Simulation summary

crystal  symmetry  system  functional  remark  result
a-HfO2 (6.7 OH/nm²)  -  tetrakis(dimethylamido)hafnium adsorbed on a full inhibitor layer of chlorotrimethylsilane (bound by SiMe3Cl + H* → SiC3H9* + HCl; 2.5 per nm²), supercell area 1.19 nm², p_gas = 10 Pa  transition-state theory on rev-vdW-DF2//r²SCAN+rVV10  not checked against measurements; one patch of a glass that a learned potential made; with estimated vibrations  lg θeq for molecular adsorption at 250 °C, with no reactions considered -9.0
reaction Ru(cyclo[CH2CHCHCHCHCH])(PhEt)* → Ru(PhEt)* + cyclo[CH2CHCHCHCHCH]* on Ru(0001)  -  PhEt: ethylbenzene  r²SCAN+rVV10//rev-vdW-DF2  this method puts whole depositions too far uphill  reaction energy E_rxn, non-interacting separate adsorbates -0.74 eV
a-SiO2 with 4.1 Si-CH3 groups/nm²  -  etch step (*O)3Si(CH3) + HF(g) + H2O(g) → (*O)3SiF + CH4(g) + H2O(g) (HF replacing CH3, with H2O as the proton's relay), Si site, reactant r(Si-O) = 1.61, 1.64, 1.66 Å and r(Si-C) = 1.84 Å, rupture of the 1.84 Å bond, A_cell = 1.45 nm²  rev-vdW-DF2//r²SCAN+rVV10  r2SCAN+rVV10 missed its lab check on barriers; a lower path may exist; may include the release of crowding strain; one patch of a glass that a learned potential made; one site of one small amorphous model  activation energy from the adsorbed state 2.40 eV; transition-state energy minus the sum of the isolated reactant energies 1.44 eV; reverse barrier from the adsorbed products 3.45 eV
low-density non-crystalline InGaZnO4 (mass density 5.24 g/cm³)  -  O atom (bonded to 2 In and 2 Ga; to 2 In and 1 Ga without the defect; 2.75 Å from the defect) at an O vacancy holding two H (charge 0; as two H on metals; the missing O was bonded to 1 In, 1 Ga and 1 Zn; nearest metals Ga at 1.7 Å, Zn at 1.8 Å, In at 2.7 Å, Zn at 2.8 Å and In at 3.5 Å)  r²SCAN  not checked against measurements; a learned potential made the glass; with the core hole its sign may differ  initial-state O 1s binding energy relative to the average for oxygen in the defect-free film 0.14 eV; initial-state contribution to the O 1s binding energy shift, referenced to the same atom with no defect present 0.22 eV
bare Cu(111) surface  -  reaction Hf(OiPr)4 → C12H27HfO4* + H* (by C-H scission; Hf(OiPr)4 = tetraisopropoxohafnium), surface cell area 1.48 nm²  RPBE//r²SCAN+rVV10  not checked against measurements  ΔE, separated reactants → adsorbed products 1.98 eV
AlF adsorbed on the Mo (110) facet  -  -  detailed balance with unit sticking on r²SCAN+rVV10//rev-vdW-DF2  the same calculation in rev-vdW-DF2 missed its lab check on binding energies  log10(k_des/s⁻¹) at 200 °C -16.0; log10(k_des/s⁻¹) at 300 °C -10.6; log10(k_des/s⁻¹) at 400 °C -6.8
(110)-oriented silicon in which every top surface atom carries one H atom  -  etch step (*Si)(*SiH)2SiH + HF(g) + HF(g) → (*Si)(*SiH)2SiF + HF(g) + H2(g) (HF replacing H, with a second HF as the proton's relay), cell area 1.25 nm²  transition-state theory on HSE06-D3(BJ)//r²SCAN+rVV10 with a CCSD(T) cluster correction  r2SCAN+rVV10 missed its lab check on barriers  common logarithm of the rate coefficient in s⁻¹ for crossing the barrier from the adsorbed state at 25 °C -16.0; common logarithm of the rate coefficient in s⁻¹ for crossing the barrier from the adsorbed state at 250 °C -4.4; common logarithm of the rate coefficient in s⁻¹ for crossing the barrier from the adsorbed state at 600 °C 1.7
N on O's site in amorphous In-Ga-Zn oxide (In:Ga:Zn = 4:2:3)  -  at an O site originally bonded to Ga at 1.82 Å, Zn at 1.97 Å, Zn at 2.02 Å, In at 2.26 Å  HSE06  a learned potential made the glass; not checked against measurements, and a related check on crystals missed; one site in one model  (1+/1−) level relative to the valence band maximum 1.24 eV
wurtzite aluminum nitride  P63mc  tungsten atom occupying an aluminum lattice site, lowest-energy configuration for each charge state  r²SCAN  not checked against measurements  relaxation volume at charge +3, Fermi level at the top of the valence band 7.5 Å^3; relaxation volume in charge state +3 with the Fermi level at the conduction band minimum 27.8 Å^3; linear strain dependence of the formation energy under in-plane biaxial tension on (001), defect charge +3, Fermi level pinned at the valence band edge 97 meV/%; first derivative of the defect formation energy with respect to tensile strain, [100] uniaxial stress, q = +3, Fermi level pinned at the top of the valence band 35 meV/%
4H-silicon carbide  -  tantalum at an interstitial site, total magnetic moment 0 μB for q = +1 and 1 μB for q = 0  HISS  -  ΔQ (+1/0) 3.22 amu^½ Å; ΔR_max between charge states +1 and 0 0.38 Å
hydroxylated α-Al2O3(0001) slab carrying 15.3 bridging OH groups per square nanometer of surface  -  surface O atom (bonded to 2 Al, and to Si of the adsorbate; 0.1 Å above the adsorbate-free surface's top heavy atom; one of 2 alike) beside the adsorbed product of the step O-H* + O-SiMe2(NMe2)* → (O)2SiMe2* + HNMe2 (earlier: SiMe2(NMe2)2 binds at O-H and loses NMe2 as HNMe2), surface coverage 0.73 nm⁻²  r²SCAN ΔSCF on r²SCAN+rVV10 geometries  its lab check passed, but had no case like this; the product may have lower forms  O 1s XPS binding energy referred to the vacuum level of the surface before adsorption and calibrated to a single measured peak 534.72 eV; O 1s chemical shift referenced to the substrate's own O 1s line 0.48 eV; initial-state component of the O 1s binding energy shift with respect to the substrate line 0.15 eV; core-hole screening contribution to the O 1s BE shift relative to the substrate signal 0.33 eV
the gas-phase dissociative ionization e⁻ + Ga(SiH3)2 → Ga(SiH3)⁺ + SiH3 + 2 e⁻  -  -  B2GP-PLYP-D3(BJ)//ωB97X-D3(BJ)  not checked against measurements  Eth (thermochemical, 0 K) 8.79 eV
gold  Fm-3m  indium on a lattice site  LAK + defect scattering theory  -  specific residual resistivity (dilute limit) 1.19 μΩ cm per at.%
C  Fd-3m  N on C's site, charge 0, spin 1/2, about C3v symmetry, nucleus: N with 3 C at 1.47 Å, part of the defect, 2.04 Å from the atom with the most spin  HSE06  -  Np↑ − Np↓ in the atom's PAW sphere 0.129 electrons
the gas-phase ion-pair formation e⁻ + CoBr(CO) → Co(CO)⁺ + Br⁻ + e⁻  -  -  CCSD(T)//ωB97X-D3(BJ)  not checked against measurements  Eth (thermochemical, 0 K) 7.75 eV
one Bi atom on free-standing monolayer h-BN with a single B vacancy  -  -  r²SCAN+rVV10  this method missed its lab check  E_ads at the most favorable site, referenced to the isolated atom, positive for binding 7.15 eV; energy at the most stable site relative to bulk Bi -4.61 eV; ΔE_min (ref. adatom on pristine sheet) -6.98 eV
Zn  P63/mmc  coherent twin boundary on (10-11), after sliding sideways from the ideal structure  RPBE on r²SCAN geometries  not checked against measurements  planar fault energy 159 mJ/m²
one Mg-for-Si substitution 4.5 Å deep in CoSi2(111) with Si termination  -  -  rev-vdW-DF2  this method missed its lab check on pure metals; the thin clean slab is slightly more stable with its upper planes slid  substitution energy of Mg for Si relative to bulk Mg and bulk Si 1.17 eV; segregation energy E_seg with respect to the same type of site at a depth of 6.1 Å (negative if this site is favoured) 0.01 eV
amorphous 3:1:2 indium-gallium-zinc oxide  -  O atom (bonded to 2 In and 2 Zn at 1.92 to 2.19 Å), pristine, quenched model 5  r²SCAN  such values missed their lab check; a learned potential made the glass  nuclear quadrupole coupling constant C_Q of ¹⁷O -2.74 MHz; electric field gradient asymmetry parameter 0.15
the transition state of the gas-phase reaction HfCpCl3 + HOSiH2OSiH2OH → Hf(OSiH2OSiH2OH)CpCl2 + HCl  -  singlet path; path: proton relay through the neighboring OH; second reactant: a molecular model of a pair of neighbouring silanols; surface modeled: silica  ωB97X-D3(BJ)  -  unsigned imaginary frequency νi 342 cm-1; q_Hirshfeld (first reactant fragment) 0.00 e